When YHfN2 (R-3m) (pair: Hf Y) is calculated with a learned potential, the lowest energy to swap two atoms with a machine-learned force field (MLFF-optimized cells, not reoptimized by DFT) is 0.58 eV and the MLIP energy of the most stable alternative ordering relative to the crystal (smallest cells, or any cell if clearly below the crystal, relaxed with the MLIP but not DFT) is 32 meV atom⁻¹.
We ran a learned potential on BaPb14Ti16SnO48 (P4mm) (pair: Pb Sn) and found that its lowest energy to swap two atoms with a machine-learned force field (MLFF-optimized cells, not reoptimized by DFT) is -0.05 eV and its MLIP energy of the most stable alternative ordering relative to the crystal (smallest cells, or any cell if clearly below the crystal, relaxed with the MLIP but not DFT) is -1 meV atom⁻¹.
We ran a learned potential on Al3CoCu (P3m1) (pair: Co Cu) and found that its lowest energy to swap two atoms with a machine-learned force field (MLFF-optimized cells, not reoptimized by DFT) is 0.14 eV and its MLIP energy of the most stable alternative ordering relative to the crystal (smallest cells, or any cell if clearly below the crystal, relaxed with the MLIP but not DFT) is 4 meV atom⁻¹.
We ran a learned potential on LiRh4Ru7 (P-6m2) (pair: Rh Ru) and found that its lowest energy to swap two atoms with a machine-learned force field (MLFF-optimized cells, not reoptimized by DFT) is -0.03 eV and its MLIP energy of the most stable alternative ordering relative to the crystal (smallest cells, or any cell if clearly below the crystal, relaxed with the MLIP but not DFT) is 0.0 meV atom⁻¹.